First-principles data

We ran r2SCAN+rVV10 on Eu-doped tetragonal (P42/nmc) ZrO2 with Eu on 6.25% of cation sites and compensating vacancies on 1.56% of O sites (stress-free, one quasi-random Zr30Eu2O63 cell) and found that its mean Bader charge of Eu is 2.23 e, its mean Bader charge of Zr is 2.69 e and its mean Bader charge of O is -1.35 e.